Task: estimate the r2SCAN+D3(BJ) result for AgGaSeTe (R3m) (remark: doubtful: it includes the strain energy of another functional's geometry).
Answer: energy of formation 0.03 eV/atom